Simulation summary

* ZnCdMg4O6 (P-3m1), uniaxial [11-20] strain of -2%: PBEsol me* 0.38 m_0